1. LiC$_2$HO$_2$(110) (space group P-1), 8.9 Å film: DFT (LDA) valence band maximum below the vacuum level 6.8 eV
2. ordered Cd$_{0.5}$Hg$_{0.5}$S$_{0.25}$Te$_{0.75}$(010) (space group Cm), 6.7 Å film: DFT-PBEsol valence band maximum below the vacuum level 5.2 eV
3. HgGa$_4$As$_4$S(11-20) (space group R3m), 6.0 Å film: HLE17 valence band maximum below the vacuum level 6.5 eV
4. α-lead dioxide(010), 8.9 Å film: GAM valence band maximum below the vacuum level 7.1 eV